* orthorhombic Ag1 Au1 Sn8 (#21): PET-OMat-S (machine-learned potential) volume 27 Å³ per atom
* monoclinic Hf1 Si6 Ta1 Zr1 (#3): DFT (r2SCAN) electron-phonon coupling constant λ 0.298, electrons' mean free path at 300 K 13.35 nm
* orthorhombic Al1 K3 P2 (#72): DSH computed band gap 2.0 eV
* L21 Co₂FeAl: hybrid DFT (HSE06) volume 11 Å³ per atom